Simulation summary

InGaZnO4 (amorphous, quench rate = 270 K/ps), O atom (neighbours Ga at 1.96 Å (which has 4 O), Zn at 2.04 Å (4 O), Zn at 2.05 Å (4 O), In at 2.12 Å (5 O); 2.32 Å from the defect) at an O vacancy (charge +2; the missing O was bonded to 2 In and 1 Zn; nearest metals Zn at 2.0 Å, In at 2.5 Å, In at 2.6 Å, Zn at 2.8 Å and Zn at 3.0 Å); LAK on r2SCAN geometries (remark: such values missed their lab check; a learned potential made the glass; includes a lasting rearrangement of the glass); oxygen-17 quadrupolar coupling C_Q -2.07 MHz; asymmetry parameter η of the electric field gradient tensor 0.45